Compound  Symmetry  System  Theory  Remark  Result
S diffusion into the Si/Ti-terminated Ti5Si3(0001) surface  -  2.1 S atoms/nm², from its most stable site on the surface to that up to 2.15 Å deep  rev-vdW-DF2 + harmonic transition-state theory  not checked against measurements  lg(k/s⁻¹) at 200 °C -18.5; lg(k/s⁻¹) at 300 °C -13.1; lg(k/s⁻¹) at 400 °C -9.3
reactant complex of the gas-phase abstraction Ti(CH3CH(CH3)O)4 + H → Ti(CH3CH(CH2)O)(CH3CH(CH3)O)3 + H2  -  doublet  ωB97M-V//ωB97X-D3(BJ)  not checked against measurements  relative enthalpy at 298 K (vs. separated reactants) 2.6 kJ/mol
CaTiO3 perovskite with 4 Ca→K and 4 Ti→Nb substitutions per 8 formula units  -  one quasi-random cell, stress-free, space group P1, pseudocubic axes a ≤ b ≤ c  r²SCAN+rVV10  not checked against measurements  a 3.895 Å; unit cell parameter b 3.900 Å; c 3.950 Å; V per formula unit 60.01 Å^3
hydroxylated α-cristobalite SiO2(101) (single silanols, 4.9 OH/nm²)  -  reaction O-AlMeCl* + H → O-AlMe* + HCl (ligand's removal by a hydrogen atom; following O-H* + AlMe2Cl → O-AlMeCl* + CH4; the grafted Al is bonded to one O and one OH of the surface), 1.63 nm² cell  r²SCAN+rVV10  -  ε_HOMO of the product slab relative to the vacuum level after removal of any volatile product -4.50 eV; slab LUMO energy relative to vacuum after the reaction step (any gaseous product removed) -2.34 eV; change in outward dipole moment per cell from the pre-reaction to the post-reaction surface (any gaseous product removed) 0.18 e Å
β-Si3N4(10-10) surface with 4.5 NH2 and 4.5 NH groups per nm²  -  Cl atom (bonded to Zr; one of 2 alike) of intact adsorbed ZrCl4, coverage 0.76 per nm²  HSE06 ΔSCF on r²SCAN+rVV10 geometries  its lab check passed, but had no case like this  binding energy Eb of the chlorine 2p3/2 level with respect to the vacuum level of the surface without adsorbates (calibrated to one measured line) 202.25 eV
adsorbate-free Au(111) surface  -  ordered monolayer of the phosphonic acid C12H11O3P (R-PO(OH)2 → RPO3H* + ½ H2, R = biphenyl-4-yl), 3.92 molecules per nm², 2 per cell  r²SCAN+rVV10 on rev-vdW-DF2 geometries  this kind of calculation missed its lab check; such changes were mostly too negative; without the herringbone reconstruction  Φ_coated − Φ_uncoated -0.78 eV
aqueous equilibrium [Bi(C2H8NO)(OH)(H2O)5]³⁺ ⇌ [Bi(C2H7NO)(OH)(H2O)3]²⁺ + 2 H2O + H⁺  -  ligand, in any protonation state: ethanolamine  PBE0-D3(BJ)/SMD//B3LYP-D4 with 12 explicit outer waters  the same calculation in ωB97M-V/SMD missed its lab check; the method's mean absolute error on like measurements is 2.2 log units  acid dissociation constant (pKa) at 25 °C 1.1
gaseous Sn(NMe2)  -  name: (dimethylamido)tin  G0W0@ωB97X-D3(BJ)//ωB97X-D3(BJ)  not checked against measurements  binding energy of occupied level 7 counted down from the HOMO, degenerate levels counted once 13.7 eV; binding energy of occupied level 8 counted down from the HOMO, degenerate levels counted once 13.8 eV; binding energy of occupied level 9 counted down from the HOMO, degenerate levels counted once 15.1 eV; binding energy of occupied level 10 counted down from the HOMO, degenerate levels counted once 15.4 eV; binding energy of occupied level 11 counted down from the HOMO, degenerate levels counted once 16.3 eV; binding energy of occupied level 12 counted down from the HOMO, degenerate levels counted once 20.1 eV
Hf_Zn-doped MgZnO2 (Pmc21) at 12.5% site fraction, 2.6×10²¹ Hf/cm³  -  ordered alloy, periodic array of neutral dopants, at the undoped r2SCAN lattice, no spin-orbit coupling  DFT (r2SCAN)  not checked against measurements; the host is distorted throughout the cell; the conduction band edge is ill-defined  ΔEC on doping, lowest sublevel of the split edge -0.871 eV; spectral weight of the lowest level of the split conduction band edge 55 %; doping-induced energy shift of the second level from the bottom of the split CB edge manifold 1.414 eV; spectral weight of the second-lowest CBM-derived level 35 %
amorphous In-Ga-Zn oxide (In:Ga:Zn = 1:4:1)  -  In atom (with a share of the trapped electrons; neighbours O at 2.21, 2.22, 2.24 and 2.29 Å; nearest metal Ga at 2.71 Å; 1.19 Å from the defect) at an O vacancy (charge 0; the missing O was bonded to 1 In and 2 Ga; nearest metals In at 1.2 Å, Ga at 1.6 Å, Ga at 3.2 Å, Ga at 3.3 Å and Ga at 3.4 Å)  DFT (r2SCAN)  such values missed their lab check, which had only other elements; a learned potential made the glass; includes a lasting rearrangement of the glass; the sign means little, as η is near 1  ¹¹⁵In nuclear quadrupole coupling constant (C_Q) -295 MHz; EFG tensor asymmetry 0.91
W  Im-3m, #229  ordered alloy with Nb on 1 of 16 W sites, neutral W15Nb cell of symmetry Pm-3m, in tension along [100], other stresses relaxed  DFT (r2SCAN)  -  ε_trans (⊥ load, ⊥ [010]) at ε_axial = +15% -4.3 %; ε_trans (⊥ load, ⊥ [010]) at ε_axial = +17.5% -5.1 %; ε_trans (⊥ load, ⊥ [010]) at ε_axial = +18.8% -5.6 %; ε_trans (⊥ load, ⊥ [010]) at ε_axial = +20% -6.0 %
4H-SiC  P63mc  B on C's site next to Cl on C's site, 4H polytype, charge -1, spin 1/2, on the hexagonal site of C and the quasi-cubic site of C, about C1 symmetry, nucleus: Si with 4 C at 1.89 to 1.90 Å and 1 Si at 2.64 Å, 2.64 Å from the atom with the most spin  DD-PBE0 on HSE06 geometries  the isotropic part lacks core polarization  ²⁹Si isotropic hyperfine coupling constant -13.2 MHz; silicon-29 dipolar hyperfine coupling constant (A∥ − A_iso)/2 -1.45 MHz
amorphous In-Zn-O with In:Zn = 5:1  -  H atom (of a hydroxyl; nearest O at 0.968 and 2.17 Å; its O has Zn at 2.01 Å (which has 4 O), In at 2.17 Å (5 O)) at interstitial H (charge +1; as a hydroxyl; nearest metals Zn at 2.4 Å, In at 2.7 Å, In at 2.8 Å, In at 3.0 Å and In at 3.5 Å)  HSE06 on r²SCAN geometries  such values missed their lab check, which had only other elements; a learned potential made the glass  quadrupolar coupling C_Q(²H) 0.297 MHz; EFG tensor asymmetry 0.02
a bilayer of BiTeI (I-Bi-Te from the bottom) on BiTeI (Te-Bi-I from the bottom) sliding from AbC AcB to AbC BaC stacking  -  sites lettered from the bottom, anions in capitals  optB86b-vdW  the same calculation in r2SCAN+rVV10 missed its lab check; sensitive to the choice of valence shells  shear domain-wall width w from the Frenkel-Kontorova (FK) model 3.03 nm
hydroxylated anatase TiO2(001) slab with 4.7 terminally bound OH per nm² of surface  -  surface O atom (bonded to Ti, and to Ti of the adsorbate; 0.1 Å above the adsorbate-free surface's top heavy atom; one of 2 alike) beside the adsorbed product of the step O-H* + O-Ti(C5H5)(NMe2)2* → (O)2Ti(C5H5)(NMe2)* + HNMe2 (earlier: TiCp(NMe2)3 binds at O-H and loses NMe2 as HNMe2), coverage 0.78 per nm²  r²SCAN on r²SCAN+rVV10 geometries  the real surface's full reconstruction is left out; the product may have lower forms  ground-state q_Bader(O) -1.09 e; Bader charge on core-ionised O, counting the hole's positive charge -0.70 e
amorphous Al2O3 on amorphous SiO2  -  Al atom (bonded to 3 O at 1.74 to 1.82 Å and 2 Al at 2.54 to 2.84 Å; 1.5 Å from the defect's centre; 4.3 Å into the amorphous Al2O3 from the interface) at an O vacancy (charge 0; 3.7 Å into the amorphous Al2O3 from the interface) in a stack  PBEsol ΔSCF on HSE06 geometries  atoms' shifts narrowly missed their lab check; one small model of the interface; the frozen core made Al's shifts 12% off in test molecules  ΔBE(Al 2p) vs. the interior mean of defect-free amorphous Al2O3 -1.34 eV; initial-state component of the Al 2p binding-energy shift, referenced to the average peak position inside the pristine a-Al2O3 -0.84 eV; Al 2p CLS, screening part (ref. mean line inside defect-free a-Al2O3) -0.50 eV
surface reaction SiF2I* → SiF2* + I* over ZrSi2(021), Si-terminated, axes c < a < b  -  -  harmonic transition-state theory on RPBE//rev-vdW-DF2  -  decadic logarithm of the forward rate coefficient in s⁻¹ at 200 °C 8.9; decadic logarithm of the forward rate coefficient in s⁻¹ at 300 °C 9.6; decadic logarithm of the forward rate coefficient in s⁻¹ at 400 °C 10.1; common logarithm of the rate constant of the back reaction in s⁻¹ per site, at 300 °C and unit coverages 2.3
amorphous Ga-Zn-O with Ga:Zn = 1:5  -  O atom (neighbours Zn at 1.91 Å (which has 4 O), Zn at 1.95 Å (4 O), Zn at 1.99 Å (4 O), Zn at 2.05 Å (4 O)), defect-free, quenched sample 7, 1 eV broadening, energy scale calibrated to ZnO's measured peak  r²SCAN with a full core hole  such values missed their lab check; a learned potential made the glass  oxygen K-edge photoabsorption onset (defined by σ reaching 0.25 Mb) 532.28 eV; O K-edge absorption centroid position in the 528–548 eV window 538.58 eV; energy position of peak 1 of 3 in the O K-edge X-ray absorption near-edge structure 534.5 eV; O K-edge absorption peak energy (2nd of 3 peaks) 536.6 eV; hν at O K-edge XAS peak 3 of 3 545.7 eV
2H-AlN  -  Ge substitutional on Al adjacent to a Si substitutional on Al, charge 0  DFT (r2SCAN)  -  average Bader charge of 2 Al atoms 3.4 Å from the defect center 2.41 e; Bader effective charge of an individual Al atom at a distance of 3.5 Å from the defect center 2.43 e; average Bader charge of 2 N atoms 4.0 Å from the defect center -2.40 e; average Bader charge of 4 Al atoms 4.1 Å from the defect center 2.41 e; average Bader charge of 2 Al atoms 4.4 Å from the defect center 2.42 e
rearranged form of bare monoclinic HfO2(001), then modified (added HCl: 11.4 per nm²)  -  recoil ejection of H2O from the surface, kick along the outward normal to the group H2O as a whole, which has 1 O-Hf bond to the surface and whose O lies 2.31 Å below the highest atom, 1.06 nm² cell at 0 K  r²SCAN+rVV10 on r²SCAN geometries  not checked against measurements  frozen-geometry removal energy E_rem of neutral H2O 1.96 eV
reaction SiH4* + F* → SiH3* + HF* on Ir(211) precovered with 12.8 F per nm²  -  1.09 nm² cell  RPBE//rev-vdW-DF2  the layer rearranges into a higher form than its reference, and a lower one may exist; a pose with a barely broken bond is lower; an adsorbed state may be short-lived; it may split as it lands  ETS − EIS, with the reactants adsorbed separately as the initial state 0.93 eV
hydroxyl-terminated bixbyite In2O3(111) with 3.4 bridging OH groups per square nanometer  -  F atom (in F5W; bonded to W; F-W 1.84 Å; one of 2 alike) of the adsorbed product of the step O-H* + WF6 → O-WF5* + HF, coverage 0.56 per nm²  PBEsol ΔSCF on r²SCAN+rVV10 geometries  its lab check passed, but had no case like this; the product may have lower forms; less sure, as electrons probably drifted into a level that the hole pulls down  binding energy Eb of the fluorine 1s level with respect to the vacuum level of the surface without adsorbates (calibrated to one measured line) 690.61 eV
O vacancy near the interface between amorphous HfO2 and monolayer WS2, HfO2 on top  -  2.2 Å into the amorphous HfO2 from interface 2, at a site bonded to 3 Hf, Fermi level at the VBM of monolayer WS2, against O2 molecules  HSE06+D3(BJ)  one site in one model; a lower structure may be missing; not checked against measurements  defect formation energy in charge state +2 0.10 eV
gas-phase formation of SiH2(OCH3)2 and HCl from SiH2ClOCH3 and CH3OH by protonolysis  -  -  ωB97M-V//ωB97X-D3(BJ)  -  Eckart transmission coefficient for the highest-energy transition state at 100 °C 1; Eckart transmission coefficient for the highest-energy transition state at 200 °C 1; Eckart transmission coefficient for the highest-energy transition state at 300 °C 1; Eckart transmission coefficient for the highest-energy transition state at 400 °C 1
wurtzite AlN doped with O (6.25% of anion sites), charge-compensated by cation vacancies (2.08% of cation sites)  -  (0001) film at -3% biaxial strain, Al47N45O3 cell, uniform polarization reversal through the layered hexagonal structure  DFT (r2SCAN)  not checked against measurements  transition-state energy for polarization switching, relative to the initial polar state 655.2 meV per formula unit; energy of the switched state relative to the initial state, with the dopant sites unchanged 0.0 meV per formula unit
diamond-cubic Ge  -  interstitial Zn, at the measured lattice, charge +1, spin 1/2, about Td symmetry, nucleus: Ge with 4 Ge at 2.44 to 2.45 Å, 10.11 Å from the atom with the most spin, mean of 12 alike  DD-PBE0 on HSE06 geometries  probably depends on the cell's size; the isotropic part lacks core polarization  isotropic ⁷³Ge hyperfine constant -3.24 MHz; anisotropic ⁷³Ge hyperfine coupling constant b (A∥ = a + 2b) -0.12 MHz
non-polar orthorhombic HfO2 (space group Pbcn) co-doped with 3.12 cat.% Sr and 6.25 cat.% Nb  -  stress-free, one quasi-random Hf29Nb2SrO64 cell  r²SCAN+rVV10  not checked against measurements  shortest lattice parameter of the pseudocubic cell 4.919 Å; second-longest pseudocubic lattice parameter 5.201 Å; maximum pseudocubic lattice parameter 5.707 Å
hydrogen transfer to the surface (SiHCl3* → SiCl3* + H*) on tetragonal WSi2(112) with Si termination and an initial Si adatom density of 14.5 nm⁻²  -  1.24 nm² cell  RPBE//rev-vdW-DF2  not checked against measurements; an adsorbed state may be short-lived; the surface itself rearranges; the search may have missed a lower arrangement of the layer  reaction energy for separately adsorbed reactants and products -1.42 eV
cleavage of the Ge–O bond by HCl in water for the Ge(OH)F2-OSiH3 cluster model of oxidized SiGe  -  3 further explicit waters, etchant at 1 mol/L, its parts already together, associative path  B3LYP-D4/C-PCM  this method missed its lab check; another path, with a much lower barrier, may be taken instead  Gibbs free energy increase at 25 °C between the two points that define the ωB97M-V barrier 34.6 kJ/mol
clean wurtzite ZnO(10-10) slab  -  ordered monolayer of the carboxylic acid C3H6O2 (R-COOH → RCOO* + H*, R = ethyl, H* on a surface anion), 4.47 molecules per nm², 3 per cell  rev-vdW-DF2  this kind of calculation missed its lab check; such changes were mostly too negative  work function shift relative to the uncoated surface, from the vacuum potential step in the absence of band bending -0.54 eV
Al3Sc intermetallic  Pm-3m, #221  Bi diffusion by exchange with a vacancy, on Al's site, paired with a vacancy of Al, rich limits set by the pure elements or spontaneous vacancies, ignoring other compounds  optB86b-vdW on r²SCAN geometries  the same calculation in r2SCAN missed its lab check; diffusion in real samples may be far faster  activation energy for diffusion including vacancy formation in the aluminum-rich limit 1.98 eV; activation energy for diffusion including vacancy formation in the scandium-rich limit 1.34 eV
reaction CH3* → CH2* + H* on Si-terminated PtSi(011) (axes b < a < c) precovered with 3.8 CH3 per nm²  -  1.58 nm² cell  rev-vdW-DF2  -  d(C–H) at the transition state for the bond being cleaved 1.77 Å; TS imaginary mode frequency with a frozen slab (absolute value) 686 cm⁻¹; net atomic Bader charges summed over the adsorbate in the transition state -0.69 e; E_ZPE(TS) − E_ZPE(IS) -0.12 eV